Within DFT (LDA), NiAl2S4 (C2/m, no. 12) is found to have a largest spin moment on one atom of 1.071 μB.
GeSi5 (I-4m2) was studied in PBEsol on HSE06 bands+SOC, where its electron mobility at 300 K (mean over directions) equals 1359 cm²/(V s), its electron mobility at 300 K (in the basal plane) equals 1485 cm²/(V s), its electron mobility at 300 K (across the stress, on average) equals 1485 cm²/(V s), its hole mobility at 300 K (mean over directions) equals 937.5 cm²/(V s), its hole mobility at 300 K (in the basal plane) equals 943.3 cm²/(V s) and its hole mobility at 300 K (along c) equals 926.1 cm²/(V s).
ordered Sn0.6Ge0.4 (Imm2, no. 44) (P = 2 GPa) was studied in AM05, where its density of states within about 0.2 eV of the Fermi level equals 0.085 states/eV per atom.
Within DFT (PBEsol), ZnCN2 (R-3m) (-2.4% biaxial strain in the (11-20) plane, other dimensions held) is found to have an energy relative to the unstrained cell of 16.44 meV/atom and a mean in-plane stress, positive in tension of -10.13 GPa.